Q: What does HSE give for a (100)-oriented film of PtNb (~9 Å thick, outermost Nb replaced by V)?
A: The magnetic moment per atom is 0.63 μB/atom.

Q: What does DFT-LDA give for Bi replacing Te in GaInSTe (#187) (substituted fraction x = 1/8) (remark: doubtful: it includes the strain energy of another functional's geometry)?
A: The substitution energy is 0.91 eV.

Task: estimate the HSE result for a neutral La vacancy defect (site 2 of 2) in Al$_2$TiLa$_3$O$_9$ (#65) (supercell of 30 atoms).
Answer: mean density of states in a window of roughly ±0.4 eV centred on E$_F$ 0.171 states/eV per atom, spin polarization near E$_F$ -52.88 %, net spin magnetization integrated over the cell 1 μ_B and maximum local spin moment 0.212 μ_B

Q: What does PET-MAD-S 1.6 (machine-learned potential) give for PtIr$_3$ (#139)?
A: The E$_f$ is 0.06 eV per atom.

Q: What does HISS give for a neutral S vacancy defect in a sheet of GeS (supercell of 32 atoms) (remark: doubtful)?
A: The ionization potential (IP) is 6.36 eV.

Task: estimate the vdW-DF3-opt1 result for the SnPtRuSc (100) surface (#119) (6.4 Å thick film).
Answer: mean density of states in a window of roughly ±0.2 eV centred on E$_F$ 0.726 states/eV per atom

Task: estimate the r²SCAN result for Hg$_4$MgSTeSe$_3$ (#6).
Answer: Se–neighbour distance averaged over the 4 closest atoms 2.662 Å and Te–neighbour distance averaged over the 4 closest atoms 2.792 Å

Q: What does HSE give for the (010) surface of Au6Ag5Ge (C2/m) (4.3 Å film)?
A: The calculated band gap is 0.00 eV.

Q: What does r2SCAN+D3(BJ)-ATM give for a neutral Al vacancy defect (site 2 of 3) in AlGaAs$_2$ (#156) (relative to the pure elements, supercell of 48 atoms) (remark: doubtful: it includes the strain energy of another functional's geometry)?
A: The formation energy is 4.28 eV.

Q: What does DFT-LDA give for the (0001) surface of WCuAl (P3112) (6.4 Å film)?
A: The calculated band gap is 0.00 eV.

Task: estimate the rev-vdW-DF2 result for TiZr$_2$Ge$_2$ (#127).
Answer: mean density of states in a window of roughly ±0.4 eV centred on E$_F$ 0.861 states/eV per atom

Task: estimate the GGA-PBEsol result for Pb$_4$S$_3$Te (#38).
Answer: cell length a 4.274 Å, b 12.09 Å and unit cell dimension c 8.570 Å

Task: estimate the optB86b-vdW result for AgCuB$_2$F$_{10}$ (#75).
Answer: magnetic moment per atom 0.07 μB/atom

Task: estimate the r²SCAN result for Fe replacing Ir in post-perovskite IrCaO$_3$ (substituted fraction x = 1/6).
Answer: mean density of states in a window of roughly ±0.4 eV centred on E$_F$ 0.318 states/eV per atom, spin polarization near E$_F$ 15.82 %, net spin magnetization integrated over the cell 2.489 μ_B and maximum local spin moment 3.877 μ_B

Q: What does HISS give for the Ga$_5$N$_2$P$_2$As (100) surface (#44) (5.5 Å thick film)?
A: The calculated smallest direct gap is 1.294 eV.

Q: What does r²SCAN give for Ge substituting for In in BaIn2Sb (P4mm) (1 in 16)?
A: The substitution energy is 0.90 eV.

Task: estimate the AM05 result for Ge replacing O (site 3 of 3) in V$_2$CaO$_6$ (#12) (substituted fraction x = 1/18).
Answer: net spin magnetization integrated over the cell 4 μ_B

Q: What does DFT-LDA give for the ZnAu$_2$Ni (110) surface (#99) (8.1 Å thick film) (remark: doubtful: it includes the strain energy of another functional's geometry)?
A: The surface energy per unit area is 1.55 J/m^2.

Task: estimate the r²SCAN result for Nb8SeS3 (I4mm).
Answer: mean density of states in a window of roughly ±0.4 eV centred on E$_F$ 0.548 states/eV per atom

Q: What does GAM give for Hf$_6$Te$_7$Se$_5$ (#6)?
A: The calculated band gap is 0.00 eV.

Task: estimate the r²SCAN result for the (100) surface of Al2MoO6 (P42/mnm) (4.5 Å film).
Answer: calculated smallest direct gap 1.970 eV

Task: estimate the GGA-PBEsol result for the BiPd$_2$Sr (100) surface (#33) (11.6 Å thick film).
Answer: surface energy per unit area 0.75 J/m^2

Q: What does MS-PBEl give for the CrMg$_2$SrN$_4$ (110) surface (#31) (8.8 Å thick film) (remark: doubtful: it includes the strain energy of another functional's geometry)?
A: The surface energy per unit area is 0.94 J/m^2.

Q: What does r²SCAN give for the Ni$_4$Pt$_4$CoFe (110) surface (#99) (7.5 Å thick film)?
A: The surface energy per unit area is 2.24 J/m^2.